Calculated properties

The (001) surface of Ca3TaN3 [Cmcm] (10.2 Å film) was studied in N12, where its electron affinity χ equals 2.16 eV. Within GGA-PBEsol, ZnNbF6(11-20) [R-3, rhombohedral] (slab thickness = 10.5 Å) is found to have an electron affinity χ of 4.16 eV. Within GGA-PBEsol, CsNa2F3(0 1 0) [Immm, orthorhombic] (slab thickness = 6.9 Å) is found to have an electron affinity χ of 1.07 eV. Within HSE, the (010) surface of InGaPAs [Pmm2] (10.2 Å film) is found to have an electron affinity χ of 4.01 eV. Within GGA-PBEsol, TiGeO4(1 0 0) [I-4m2, tetragonal] (slab thickness = 5.6 Å) is found to have an electron affinity χ of 4.46 eV. Within LDA, a sheet of BiSbTe3 [Pmn21] (1 layer) is found to have an electron affinity χ of 4.20 eV. Cs2BeO2(0 1 0) [C2/m, monoclinic] (slab thickness = 5.9 Å) was studied in r²SCAN, where its electron affinity χ equals 0.62 eV. Within sX-LDA, a sheet of Sn3Ge2S2Se8 [Cm] (2 layers) (remark: doubtful) is found to have an electron affinity χ of 5.82 eV. Within optB88-vdW, ordered CdS0.6Se0.4(0 1 0) [Cm, monoclinic] (slab thickness = 6.3 Å) is found to have an electron affinity χ of 4.06 eV. Within GGA-PBEsol, Cu2AlBSe4(1 0 0) [I-4, tetragonal] (slab thickness = 13.4 Å) is found to have an electron affinity χ of 4.92 eV. A two-dimensional crystal of WSSe [Pnma, orthorhombic] (3-layer stack) was studied in rMS-RPBEl, where its electron affinity χ equals 3.57 eV. The neutral Te vacancy (next to 3 In) in a sheet of InSbSeTe2 (35-atom host supercell) was studied in r²SCAN (remark: doubtful), where its electron affinity χ equals 4.52 eV.